triclinic K₂CaSi₄O₁₀ in P1̄; r²SCAN; volume: 15.2 Å³ per atom
NbVMo6 in Amm2; r²SCAN (remark: metallic, and in good metals electrons carry most of the heat); electronic thermal conductivity by Wiedemann Franz at 300 K: 140 W/(m K); bulk over shear modulus: 2.27; longitudinal sound speed: 6.46 km/s; transverse sound speed: 3.40 km/s; mean sound speed: 3.80 km/s; Debye temperature: 453 K; minimum lattice thermal conductivity: 1.2 W/(m K)
tetragonal NpOSe in P4/nmm, Mössbauer hyperfine parameters of 237Np; r²SCAN; isomer shift against NpAl2 (Np): 1 mm/s
orthorhombic intermetallic MgSn₂ in Fddd; r²SCAN; mean Bader charge (Mg): 1.49 e; mean Bader charge (Sn): -0.74 e
hexagonal yttrium iridium germanide (YIr₃Ge₂) in P6/mmm; r²SCAN; field gradient Vzz (Y): 0.73 ×10²¹ V/m²; field gradient's asymmetry (Y): 0.00; field gradient Vzz (Ge): -8.75 ×10²¹ V/m²; field gradient's asymmetry (Ge): 0.00; quadrupole coupling size (Ge): 41.5 MHz; highest NQR line (Ge): 6.91 MHz
triclinic C₁₀H₂₀N₆NiO₈S₂ in P1̄; r²SCAN+rVV10; calculated least direct gap: 1.88 eV
tetragonal manganese tin oxide (MnSnO₄) in I4̄m2; r²SCAN+U; nearest neighbours (Mn–O): 1.88 Å; nearest neighbours (Sn–O): 2.00 Å
monoclinic potassium gold bromide (K₆AuBr₅) in C2/m; r²SCAN+rVV10; energy above hull: 25 meV/atom; cohesive energy: 3.07 eV/atom; density: 3.28 g/cm³; formation energy with spin-orbit coupling: -1.655 eV/atom
tetragonal intermetallic La₂Au₄GaAl₃ in P4̄m2; r²SCAN; bulk modulus: 103 GPa
EuSn(PO4)2 in C2/m; r²SCAN; resistivity times mean free path along worst axis: 684 ×10⁻¹⁶ Ω m²; spin polarisation of current: 41 %
orthorhombic intermetallic WCoIr₂ in Cmcm; r²SCAN; nearest neighbours (W–Ir): 2.61 Å; nearest neighbours (Co–Ir): 2.63 Å
rhombohedral lithium lanthanum selenide (Li₃LaSe₃) in R3̄; r²SCAN shifted to the HSE06 gap; refractive index at long wavelengths: 2.22; electronic permittivity: 4.92; refractive index at 589 nm: 2.34; birefringence at long wavelengths: 0.033; birefringence at 589 nm: 0.041; Abbe number: 13
Zr3GeAs2 in Immm; r²SCAN; shear modulus: 69.4 GPa; Young's modulus: 175 GPa; Poisson ratio: 0.26; density: 6.74 g/cm³; hydrostatic bulk modulus: 123 GPa; universal anisotropy index: 1.5
monoclinic intermetallic Ni₄Ir₃Zn in C2/m; r²SCAN; field gradient Vzz (Zn): -5.48 ×10²¹ V/m²; field gradient's asymmetry (Zn): 0.13; quadrupole coupling size (Zn): 16.2 MHz; highest NQR line (Zn): 4.83 MHz
tetragonal intermetallic Ti₄CoRh in P4/mmm; r²SCAN; wavelength (dip in reflectance): 400 nm; reflectance (dip in reflectance): 49 %
Mg2PtZn in Cmcm; r²SCAN (remark: metallic, and in good metals electrons carry most of the heat); bulk over shear modulus: 2.23; longitudinal sound speed: 4.21 km/s; transverse sound speed: 2.23 km/s; mean sound speed: 2.49 km/s; Debye temperature: 289 K; minimum lattice thermal conductivity: 0.73 W/(m K)
trigonal RbCoTeO₆ in P312; r²SCAN+U; formation energy: -1.12 eV per atom
orthorhombic intermetallic TiPt₅ in Cmmm; r²SCAN; states at Fermi level with spin-orbit coupling: 0.74 per eV per atom; cohesive energy with spin-orbit coupling: 5.71 eV/atom
trigonal silver cobalt plutonium chloride (AgCoPuCl₆) in P3̄1c; r²SCAN+U; band centre from the valence band top (filled shells, Pu 5f): -0.55 eV; electrons per atom (filled shells, Cl 3p): 5.5; band centre from the valence band top (filled shells, Cl 3p): -2.93 eV
cubic francium sodium americium fluoride (Fr₂NaAmF₆) in Fm3̄m; r²SCAN; sizes of spin moments (with spin-orbit coupling, Am): 5.20 μB; net spin moment (with spin-orbit coupling): 5.83 μB per formula unit
triclinic C₁₇H₁₁NO in P1̄; r²SCAN+rVV10; formation energy: 0.01 eV per atom
rhombohedral chromium iron germanide (Cr₂Fe₃Ge₂) in R3m; r²SCAN; shear modulus: 56.0 GPa; Young's modulus: 145 GPa; Poisson ratio: 0.29; density: 7.41 g/cm³; hydrostatic bulk modulus: 113 GPa; universal anisotropy index: 2.6
Cu2Au3Al in Cmmm; r²SCAN; mean Bader basin volume (Cu): 11.1 Å³; mean Bader basin volume (Au): 20.4 Å³; mean Bader basin volume (Al): 6.1 Å³
tetragonal strontium copper antimonide (Sr₂Cu₆Sb₅) in I4/mmm; r²SCAN; volume: 21.7 Å³ per atom
trigonal silver gallium aluminum oxide (Ag₂GaAlO₄) in P3̄m1; r²SCAN; electron mass (in the ab plane): 0.63 m_e; electron mass (along c): 0.27 m_e
tetragonal strontium iridium tin germanide (Sr₂Ir₄SnGe₃) in P4̄m2; r²SCAN; unscreened plasma energy of free electrons: 3.63 eV; least unscreened plasma energy over polarisations: 1.90 eV; lowest plasmon: 14.80 eV; plasmonic quality −ε1/ε2 at 633 nm: 0.28; sunlight absorbed by an opaque piece: 42 %; daylight through a 10 nm film: 30 %
rutile VO₂; r²SCAN+U; mean Bader charge (V): 2.25 e; mean Bader charge (O): -1.13 e
triclinic Pr₂MoB₂O₉ in P1̄; r²SCAN; field gradient Vzz (Mo): -9.86 ×10²¹ V/m²; field gradient's asymmetry (Mo): 0.22; quadrupole coupling size (Mo): 5.24 MHz; highest NQR line (Mo): 1.56 MHz
tetragonal intermetallic ZrTiGa₆ in P4/mmm; r²SCAN; mean interband ε2 from 800 to 2500 nm: 35
tetragonal iron platinum indium oxide (FePtInO₆) in P4₂nm; r²SCAN+U; sizes of spin moments (with spin-orbit coupling, Fe): 3.91 μB; sizes of spin moments (with spin-orbit coupling, Pt): 0.42 μB; sizes of spin moments (with spin-orbit coupling, O): 0.14 μB
tetragonal intermetallic Ba₅Ag₄Zn in P4/mmm; r²SCAN; electrons per atom (filled shells, Ba 5p): 6.0; band centre from the Fermi level (filled shells, Ba 5p): -14.34 eV; electrons per atom (filled shells, Ag 4d): 9.9; band centre from the Fermi level (filled shells, Ag 4d): -4.88 eV; electrons per atom (filled shells, Zn 3d): 10; band centre from the Fermi level (filled shells, Zn 3d): -7.18 eV
MgPd4Sn5 in C2/m; r²SCAN; interband ε2 (0.5 eV): 83; interband ε2 (0.75 eV): 54; interband ε2 (1 eV): 43; interband ε2 (1.25 eV): 34; interband ε2 (1.5 eV): 29; interband ε2 (2 eV): 22